Fe2Si [P-3m1] (sheared by +1.5% between the [0001] and [11-20] axes) was studied in HSE12s, where its theoretical energy gap equals 0.00 eV.
Nb4Rh4Sn3Sb [P-43m] (+1% biaxial strain in the (111) plane, other dimensions held) was studied in r2SCAN meta-GGA, where its theoretical energy gap equals 0.00 eV.
InGaBAlP4 [Pm] (uniaxial [001] strain of -3.6%, laterally clamped) was studied in HSE06 hybrid DFT, where its theoretical energy gap equals 1.28 eV.
As measured, unstrained Si3N4 (amorphous) has a band gap of 5.0 eV (stoichiometric). Within HSE06 hybrid DFT, beta-Si3N4 (uniaxial strain ∥ [0001]: +2%) is found to have a theoretical energy gap of 5.34 eV.
Ga5NP4 [I-4] was studied in r2SCAN meta-GGA, where its theoretical energy gap equals 1.85 eV.
NaLaTe2 [P-3m1] was studied in DFT (PBEsol), where its theoretical energy gap equals 1.33 eV.
Hg2ZnSe3 [Cm] was studied in HSE06 hybrid DFT, where its theoretical energy gap equals 0.34 eV.
Lu3Al [Pm-3m] (on the lattice of La3Al) was studied in HSE06 hybrid DFT, where its theoretical energy gap equals 0.00 eV.